DFT results

| compound | symmetry | case | theory | result | lab value |
|---|---|---|---|---|---|
| rhombohedral HgInN3O6 | R3, No. 146 | - | hybrid DFT (HSE06) | density 4.475 g/cm³; mean distance to the nearest neighbour 1.500 Å; lattice constant a 7.826 Å; lattice constant c 9.516 Å; mean distance from the In site to its 6 nearest neighbours 2.960 Å | - |
| hexagonal LaPt | P63/mmc, No. 194 | - | DFT (PBEsol) | density 10.79 g/cm³; mean distance to the nearest neighbour 2.914 Å; lattice constant a 4.580 Å; lattice constant c 5.660 Å; mean distance from the La site to its 6 nearest neighbours 2.999 Å | - |
| trigonal Y3P2Bi | P-3m1, No. 164 | - | DFT (r2SCAN) | density 5.844 g/cm³; mean distance to the nearest neighbour 2.892 Å; lattice constant a 4.120 Å; lattice constant c 20.78 Å; mean distance from the P site to its 6 nearest neighbours 2.860 Å | - |
| rhombohedral As2S3 (arsenious sulfide) | R-3c, No. 167 | - | DFT (PBEsol) | density 3.789 g/cm³; mean distance to the nearest neighbour 2.445 Å; lattice constant a 6.542 Å; lattice constant c 17.45 Å; mean distance from the As site to its 6 nearest neighbours 2.576 Å | As2S3 (orpiment, P21/c): density 3.49 g/cm³ (from X-ray cell) |
| monoclinic Pd2Pt2Ni7 | C2/m, No. 12 | - | DFT (PBEsol) | density 12.62 g/cm³; mean distance to the nearest neighbour 2.523 Å; lattice constant a 8.133 Å; lattice constant b 3.662 Å; lattice constant c 9.284 Å; β of the conventional cell 105.3 ° | - |
| orthorhombic W4Ru3Al | Pmmm, No. 47 | - | DFT (r2SCAN) | density 14.74 g/cm³; mean distance to the nearest neighbour 2.672 Å; lattice constant a 2.817 Å; lattice constant b 4.624 Å; lattice constant c 9.216 Å; mean distance from the W site to its first shell of neighbours 2.850 Å | - |
| orthorhombic MgF2 (magnesium difluoride) | Cmce, No. 64 | - | DFT (r2SCAN) | density 2.910 g/cm³; mean distance to the nearest neighbour 1.990 Å; lattice constant a 3.074 Å; lattice constant b 5.279 Å; lattice constant c 8.763 Å; mean distance from the Mg site to its 7 nearest neighbours 2.146 Å | MgF2 (P42/mnm): density 3.18 g/cm³ (Irtran-1) |
| tetragonal WSi8 | I4/mmm, No. 139 | - | DFT (r2SCAN) | density 5.543 g/cm³; mean distance to the nearest neighbour 2.608 Å; lattice constant a 8.468 Å; lattice constant c 3.413 Å; mean distance from the Si site to its 12 nearest neighbours 2.691 Å | - |
| Zn2OCl2 | Fddd | - | DFT (PBEsol) | density 4.343 g/cm³; mean distance to the nearest neighbour 2.163 Å; lattice constant a 6.379 Å; lattice constant c 10.55 Å; mean distance from the Zn site to its 2 nearest neighbours 1.976 Å | - |
| hexagonal Ti3Ru3Si2Ge | P-6, No. 174 | - | DFT (r2SCAN) | density 7.373 g/cm³; mean distance to the nearest neighbour 2.487 Å; lattice constant a 6.528 Å; lattice constant c 3.512 Å; mean distance from the Ru site to its 4 nearest neighbours 2.445 Å | - |
| rhombohedral Ti2Nb2CrN5 | R-3m, No. 166 | R-3m order with 43% unlike pairs | DFT (PBEsol) | density 6.980 g/cm³; mean distance to the nearest neighbour 2.103 Å; lattice constant a 3.012 Å; lattice constant c 73.34 Å | - |
| rhombohedral CGa4Cl6O | R3m, No. 160 | at 1 GPa | r2SCAN+D3(BJ) | density 3.009 g/cm³; mean distance to the nearest neighbour 1.983 Å; mean distance from the Ga site to its first shell of neighbours 2.230 Å | - |
| Sn2SSe3 | Cm | - | r2SCAN+D3(BJ) | density 4.367 g/cm³; mean distance to the nearest neighbour 2.489 Å; lattice constant a 11.12 Å; lattice constant b 6.597 Å; lattice constant c 6.352 Å; β of the conventional cell 124.3 ° | - |
| orthorhombic RuP (ruthenium monophosphide) | Immm, No. 71 | - | DFT (r2SCAN) | density 8.045 g/cm³; mean distance to the nearest neighbour 2.377 Å; lattice constant a 3.216 Å; lattice constant b 5.051 Å; lattice constant c 6.712 Å; mean distance from the P site to its first shell of neighbours 2.377 Å | RuP (Pnma): density 8.194 g/cm³ (x-ray) |
| V2WC2 | Cmc21 | - | DFT (r2SCAN) | density 9.970 g/cm³; mean distance to the nearest neighbour 2.037 Å; lattice constant a 2.978 Å; lattice constant b 9.599 Å; lattice constant c 7.218 Å; mean distance from the W site to its 4 nearest neighbours 2.194 Å | - |
| tetragonal AuHg2AlSe4 | I-42m, No. 121 | - | DFT (r2SCAN) | density 7.276 g/cm³; mean distance to the nearest neighbour 2.504 Å; lattice constant a 6.018 Å; lattice constant c 11.86 Å; mean distance from the Au site to its 4 nearest neighbours 2.621 Å | - |
| Cu2ZnGeSe3Te | Cm | - | DFT (PBEsol) | density 5.760 g/cm³; mean distance to the nearest neighbour 2.411 Å; lattice constant a 8.052 Å; lattice constant b 7.993 Å; lattice constant c 6.906 Å; β of the conventional cell 125.2 ° | - |
| tetragonal YLuAg4O8 | I-4, No. 82 | - | DFT (r2SCAN) | density 7.879 g/cm³; mean distance to the nearest neighbour 2.105 Å; lattice constant a 5.883 Å; lattice constant c 10.03 Å; mean distance from the Ag site to its 4 nearest neighbours 2.074 Å | - |
| monoclinic Rb3TaSeTe3 | Cm, No. 8 | Cm order with 47% unlike pairs | hybrid DFT (HSE06) | density 4.349 g/cm³; mean distance to the nearest neighbour 2.928 Å; lattice constant a 13.58 Å; lattice constant b 11.23 Å; lattice constant c 9.007 Å; β of the conventional cell 90.81 ° | - |
| PtSe5SF2 | P1 | - | r2SCAN+rVV10 | density 5.546 g/cm³; mean distance to the nearest neighbour 2.175 Å; lattice constant b 7.040 Å; lattice constant c 7.614 Å; mean distance from the Pt site to its 2 nearest neighbours 1.985 Å | - |
| rhombohedral Ta7V | R-3m, No. 166 | - | DFT (r2SCAN) | density 15.58 g/cm³; mean distance to the nearest neighbour 2.796 Å; lattice constant a 4.625 Å; lattice constant c 22.74 Å; mean distance from the V site to its 8 nearest neighbours 2.807 Å | - |
| tetragonal Sr2Cu3GaSn4 | P-4m2, No. 115 | - | DFT (r2SCAN) | density 6.647 g/cm³; mean distance to the nearest neighbour 2.803 Å; lattice constant a 4.506 Å; lattice constant c 11.20 Å; mean distance from the Cu site to its first shell of neighbours 2.690 Å | - |
| rhombohedral In3VO7 | R3m, No. 160 | - | hybrid DFT (HSE06) | density 5.164 g/cm³; mean distance to the nearest neighbour 1.888 Å; lattice constant a 8.667 Å; lattice constant c 7.524 Å; mean distance from the In site to its 5 nearest neighbours 2.123 Å | - |
| rhombohedral In7PAs2Sb4 | R3m, No. 160 | - | DFT (r2SCAN) | density 5.476 g/cm³; mean distance to the nearest neighbour 2.702 Å; lattice constant a 4.483 Å; lattice constant c 76.92 Å; mean distance from the In site to its 4 nearest neighbours 2.748 Å | - |